Computed values

Formula & Space group & Case & Functional & Optical dielectric constant (AMSET input) \\
\hline
ordered Cd$_{0.5}$Zn$_{0.5}$As$_{2}$ & F222 & temperature: 600, bands: hse06, carriers: electrons, doping: 19 & perturbation theory (r2SCAN) & 13.4 \\
TlCuHfS3 & Pnma & - & perturbation theory (r2SCAN) & 8.9 \\
CdAsP & I2$_{1}$2$_{1}$2$_{1}$ & temperature: 600, bands: hse06, carriers: holes, doping: 19 & perturbation theory (r2SCAN) & 11.1 \\
sulvanite-type Cu$_{3}$VTe$_{4}$ & - & temperature: 900, bands: hse06, carriers: electrons, doping: 19 & perturbation theory (r2SCAN) & 10.1 \\
Na$_{6}$LaSb$_{3}$ & R$\bar{3}$m & - & perturbation theory (r2SCAN) & 9.8 \\
Zn$_{2}$GeTe$_{4}$ & I$\bar{4}$ & temperature: 600, bands: hse06, carriers: electrons, doping: 19 & perturbation theory (r2SCAN) & 10.5 \\
CdSb$_{2}$ & P2$_{1}$/c & - & perturbation theory (r2SCAN) & 13.3 \\
Sn2GeTe3 & P31 & - & perturbation theory (r2SCAN) & 31.6 \\
Ag$_{2}$MgGeTe$_{4}$ & I$\bar{4}$ & temperature: 900, bands: hse06, carriers: holes, doping: 19 & perturbation theory (r2SCAN) & 9.8 \\
Hg$_{2}$BeTe$_{3}$ & Cc & temperature: 900, bands: hse06, carriers: electrons, doping: 19 & perturbation theory (r2SCAN) & 10.8 \\
AlTe & P63/mmc & temperature: 300, bands: hse06, carriers: electrons, doping: 19 & perturbation theory (r2SCAN) & 7.1 \\
Ba$_{4}$PdAs$_{2}$ & I$\bar{4}$2d & temperature: 600, bands: hse06, carriers: electrons, doping: 19 & perturbation theory (r2SCAN) & 11.5 \\
Si2Te3 & C2 & temperature: 600, bands: hse06, carriers: electrons, doping: 19 & perturbation theory (r2SCAN) & 7.3 \\
Rb$_{2}$CuScCl$_{6}$ & Fm$\bar{3}$m & temperature: 300, bands: hse06, carriers: electrons, doping: 19 & perturbation theory (r2SCAN+U) & 3.4 \\
CaMgSn$_{2}$Te$_{4}$ & P4mm & temperature: 300, bands: hse06, carriers: holes, doping: 19 & perturbation theory (r2SCAN) & 23.8 \\
CsSnAs & P6$_{3}$mc & temperature: 600, bands: hse06, carriers: holes, doping: 19 & perturbation theory (r2SCAN) & 9.2 \\
Lu$_{4}$C$_{3}$ & I$\bar{4}$3d & temperature: 600, bands: hse06, carriers: electrons, doping: 19 & perturbation theory (r2SCAN) & 14.3 \\
KInSb$_{3}$P & P2$_{1}$/m & - & perturbation theory (r2SCAN) & 10.3 \\
ordered GeSe$_{0.875}$S$_{0.125}$ & P$\bar{1}$ & - & perturbation theory (r2SCAN) & 12.4 \\
AlGeO$_{2}$N & Cc & temperature: 300, bands: hse06, carriers: electrons, doping: 19 & perturbation theory (r2SCAN) & 4.3 \\
Ba$_{4}$Zn$_{4}$Sn$_{19}$ & I$\bar{4}$3m & temperature: 600, bands: hse06, carriers: holes, doping: 19 & perturbation theory (r2SCAN) & 27.2 \\
ZnSnO2 & C2/m & - & perturbation theory (r2SCAN) & 5.9 \\
CuCdAuSiTe4 & I-4 & temperature: 300, bands: hse06, carriers: electrons, doping: 19 & perturbation theory (r2SCAN) & 12.3 \\
SbAsTe$_{3}$ & R3m & temperature: 600, bands: hse06, carriers: holes, doping: 19 & perturbation theory (r2SCAN) & 46.5 \\
ZnAs2 & P21/c & temperature: 900, bands: hse06, carriers: electrons, doping: 19 & perturbation theory (r2SCAN) & 11.5 \\
AsTe2 & P21/c & temperature: 900, bands: hse06, carriers: electrons, doping: 19 & perturbation theory (r2SCAN) & 17.2 \\
AgCuSc2Te4 & R3m & temperature: 900, bands: hse06, carriers: electrons, doping: 19 & perturbation theory (r2SCAN) & 12.0 \\
Pb2S5 & C2 & temperature: 300, bands: hse06, carriers: holes, doping: 19 & perturbation theory (r2SCAN) & 8.9 \\
HgAsP & P4$_{1}$2$_{1}$2 & temperature: 600, bands: hse06, carriers: holes, doping: 19 & perturbation theory (r2SCAN) & 13.7 \\
Ge3Ir2Te3 & R-3 & temperature: 300, bands: hse06, carriers: holes, doping: 19 & perturbation theory (r2SCAN) & 17.6 \\
Cd2Te3O8 & C2/c & temperature: 900, bands: hse06, carriers: electrons, doping: 19 & perturbation theory (r2SCAN) & 3.7 \\
ordered Hg$_{0.5}$Zn$_{0.5}$Te & I$\bar{4}$2d & - & perturbation theory (r2SCAN) & 10.5 \\